optB88-vdW//rev-vdW-DF2 predicts that H abstraction from HCHO* to give HCO* and H* on Ru(0001) bearing 1.3 PhEt per nm² (1.59 nm² cell, PhEt: ethylbenzene) (remark: the same calculation in rev-vdW-DF2 missed its lab check on clean surfaces' barriers; an adsorbed state may be short-lived) has an activation barrier for the back reaction starting from separately adsorbed products of 0.58 eV.

rev-vdW-DF2 gives the surface reaction H2O2* → OOH* + H* on the (111) face of rhodium at an initial methylcyclopentadienyl (MeCp) coverage of 1.9 nm⁻² (1.57 nm² cell) (remark: this method missed its lab check on clean surfaces' barriers; an adsorbed state may be short-lived) an activation barrier for the back reaction starting from separately adsorbed products of 0.84 eV.